DFT results

Formula  Space group  Case  Functional  Remark  Result
clean NiAl(110)  -  MoCl5 adsorbed, 0.92 nm² cell, gas at 10 Pa  transition-state theory on optB88-vdW//r2SCAN+rVV10  not checked against measurements  log10 of the fractional coverage of physisorbed or chemisorbed intact molecules in equilibrium with the gas at 250 °C, not counting reactions 0.0
Ba  Fm-3m  r2SCAN structure  r2SCAN + Boltzmann transport with a constant mean free path  this method missed its lab check; the lattice has imaginary phonons at 295 K in one or more functionals  295 K Hall concentration (unsigned, from the mean Hall coefficient) 0.229 ×10²² cm⁻³; μH(295 K) per nm of mean free path 7.16 cm²/Vs
rock-salt MgO with 2 Be for Mg in 16 formula units  -  one quasi-random cell, (001) film at -2% biaxial strain, space group P1, pseudocubic axes a ≤ b, single domain at 0 K and fixed strain  r2SCAN+rVV10 with PBEsol's Born charges and ε∞  not checked against measurements; r2SCAN+rVV10 missed a lab check of how strain shifts anatase's soft mode; r2SCAN+rVV10 misses the rise in permittivity seen in real (Be,Mg)O films  electric-field-induced polarisation at 1 MV/cm along the softer of the two film-normal directions 0.91 μC/cm²; electrostatic energy density stored at 1 MV/cm in the dielectrically softer direction along the film normal 0.45 J/cm³
the reactant complex of the gas-phase oxidative addition Ru(C2H5)Cp(CO) + SiH2Cl2 → Ru(SiH2Cl)(C2H5)CpCl(CO)  -  singlet  PBE0-D3(BJ)//ωB97X-D3(BJ)  not checked against measurements  ΔH_298 with respect to the isolated reactants -120.7 kJ/mol
amorphous In-Ga-Zn oxide (In:Ga:Zn = 1:2:1)  -  O atom (bonded to 2 In and 1 Ga at 1.86 to 2.16 Å), defect-free, quenched sample 2  r²SCAN  such values missed their lab check; a learned potential made the glass  ¹⁷O NMR quadrupolar coupling parameter C_Q 5.10 MHz; asymmetry parameter η of the electric field gradient tensor 0.47
free pair of neutral titanium and bismuth atoms  -  lowest electronic state found, positive if the Bi end is positive  scalar-relativistic r2SCAN  -  dipole moment at a separation of 0.7 Å -2.65 D; dipole moment at a separation of 0.8 Å -2.03 D; dipole moment at a separation of 0.9 Å -3.18 D; dipole moment at a separation of 1 Å -4.18 D; dipole moment at a separation of 1.1 Å -4.91 D; dipole moment at a separation of 1.2 Å -1.93 D
the gas-phase reaction MoF4 → MoF3 + F  -  -  a collision-limit estimate on PBE0-D3(BJ) with Lindemann falloff  not checked against measurements  log10 of an upper bound on the rate constant in s⁻¹ at 300 °C, in 100 Pa of N₂ -22.8
reactant complex (RC) for HfI₄ + Si(NH₂)₄ → Hf(NH₂)I₃ + SiI(NH₂)₃ in the gas phase  -  singlet; second reactant: a molecular model of an amino group; surface modeled: silicon nitride  ωB97X-D3(BJ)  -  relative entropy at 298 K and 1 bar (vs. separated reactants) -179.4 J/(mol K); Hf–N bond length (additional bond between the reactants) 2.36 Å; order of the additional hafnium-nitrogen bond between the two reacting species from Mayer analysis 0.46; sum of Hirshfeld atomic charges Σq over the fragment from reactant 1 -0.38 e
chlorine atom replacing bismuth in a free-standing BiOCl monolayer  -  -  HSE  not checked against measurements  E^f[D^0] with Cl₂ gas and solid Bi as reservoirs 5.69 eV
gaseous GeBrI2  -  name: bromodiiodogermyl radical  CCSD(T)//ωB97X-D3(BJ)  not checked against measurements; probably a little low, as the bonds to iodine come out too short  vertical electron affinity 3.01 eV; vertical detachment energy (VDE) of the anion 4.13 eV
gas-phase dissociative ionization e⁻ + Zn(OH)(Me-amd) → Zn(OH)⁺ + Me-amd + 2 e⁻  -  Me-amd: N,N'-dimethylacetamidinato  B2GP-PLYP-D3(BJ)//ωB97X-D3(BJ)  not checked against measurements  minimum energy thermochemically required for the reaction at 0 K 12.41 eV
clean W(100)  -  one impact of a neutral 8 eV He atom, incident along the normal, on a line that passes 0.35 Å from W 1.5 Å below the top and 1.87 Å from W 3.1 Å below the top, slab at 0 K, depths below the host's highest atom, negative above it  r2SCAN molecular dynamics  one trajectory, not a mean  potential energy gain after 0.7 fs 0.11 eV; potential energy gain after 4 fs 0.36 eV; potential energy gain after 7.5 fs 0.98 eV; potential energy gain after 11.1 fs 2.19 eV; potential energy gain after 15.2 fs 3.80 eV; potential energy gain after 20 fs 7.15 eV
tetragonal P42/nmc ZrO₂ with Al substituting 6.25% of the cation sites and charge-compensating vacancies on 1.56% of the O sites  -  clamped to the polar phase's (001) plane at -1% biaxial strain, in its own lowest orientation, one quasi-random Zr30Al2O63 cell  LDA  the same calculation in r2SCAN+rVV10 missed its lab check  energy relative to the polar orthorhombic Pca2_1 film -15.0 meV per formula unit
subsurface interstitial F under the Al/Ir-terminated IrAl(110) surface  -  2.0 F atoms/nm², most stable site 2.15 to 4.3 Å deep  rev-vdW-DF2  -  max. host atom displacement 0.50 Å; host-lattice strain energy 2.75 eV
MgZn7Se8  F-43m  Ti on Mg's site, an ordered alloy, with the pure elements as reservoirs  HSE  a hybrid suits this metal reservoir poorly; not checked against measurements  energy of defect formation with the Fermi level at the gap centre 0.54 eV; stable charge state q at midgap EF 1 e; formation energy in the +2 charge state with the Fermi level at the valence band maximum -1.10 eV; formation energy in the +1 charge state with the Fermi level at the valence band maximum -0.71 eV; formation energy in the 0 charge state with the Fermi level at the valence band maximum 0.81 eV
gaseous GeH3Me  -  name: methylgermane  ωB97M-V//ωB97X-D3(BJ)  not checked against measurements  vertical ionization potential 11.25 eV; IP_ad (cation is a complex of weakly interacting fragments) 9.62 eV